Computed values

Task: estimate the the study of adsorption in HSE06 (starting from r2SCAN's structures) result for a (010)-oriented surface of HgAg₂SiSeS₃ [#8] (remark: at this coverage).
Answer: ΔE_H* (HSE06) 0.33 eV

Task: estimate the r2SCAN+rVV10 result for γ-BeLi₂SiO₄.
Answer: energy separation to the next conduction band at the CBM 2.88 eV, smallest separation ΔE_min to the next band for near-edge hole states 0.54 eV, effective hole mass mh* along the direction of smallest mass 1.85 mₑ, hole effective mass in the heaviest direction 4.30 mₑ, splitting between the spin-up and spin-down valence band maxima 0.00 eV and vertical energy spacing from the valence band edge to the next band below 0.71 eV

Task: estimate the DFT (r2SCAN) result for a neutral N vacancy in Sc4HfN5 [Immm].
Answer: vacancy formation energy of the most electronegative element 4.41 eV and vacancy-induced Δμ_tot 0.00 Bohr magnetons

Task: estimate the DFT (r2SCAN) result for Mg2Ir5ZnB2 [P4/mbm].
Answer: crystal elongation from the Wulff construction 1.14, flatness of the equilibrium crystal shape 1, dominant facet family's share of the equilibrium crystal shape (ECS) area 38 %, area-weighted mean surface energy from the Wulff construction 2.138 J/m2, E_f of a 5 nm nanoparticle -0.289 eV/atom and sphericity (Wulff construction) 0.95

Task: estimate the DFT (r2SCAN) result for AlZn₂CuO₄ [#121].
Answer: volume 11.3 Å³/atom

Task: estimate the DFT (r2SCAN) result for a (100)-oriented surface of Zn₂Zr₃O [#213].
Answer: workfunction 3.62 eV

Q: What does DFT (r2SCAN) give for Hf₄YN₆ [#12]?
A: The volume is 13.0 Å³/atom.

Q: What does DFT (r2SCAN) give for SrGeO₃ [#14]?
A: The total magnetic moment per atom is 0.00 μB/atom.